Simulation summary

crystal, space group, case, functional, full width at half maximum of the emission band at room temperature for hole capture at charge -1 [eV]
hexagonal Ba3Te2O9, P6_3/mmc, "F at the O position (F_O), site 12k at 0.16 0.33 0.09", r2SCAN with HSE06 band edges, 0.65
orthorhombic MgZn2O3, Imm2, "N at the O position (N_O), site 4d at 0 0.17 0.75", r2SCAN with HSE06 band edges, 0.48